Simulation summary

GaAu3 (space group #44)
functional: r2SCAN
plasma frequency: 7.11 eV
RMS Fermi velocity: 10.6 ×10⁵ m/s
ρλ: 10.9 ×10⁻¹⁶ Ω m²
ωp,min: 7.05 eV
maximum Drude plasma frequency: 7.16 eV
product of bulk resistivity and mean free path (ρ0λ) along the optimal axis: 9.75 ×10⁻¹⁶ Ω m²

Au2Sc5Si2 (space group #64)
functional: r2SCAN
plasma frequency: 2.47 eV
RMS Fermi velocity: 2.54 ×10⁵ m/s
ρλ: 23.0 ×10⁻¹⁶ Ω m²
ωp,min: 1.47 eV
maximum Drude plasma frequency: 3.09 eV
product of bulk resistivity and mean free path (ρ0λ) along the optimal axis: 15.0 ×10⁻¹⁶ Ω m²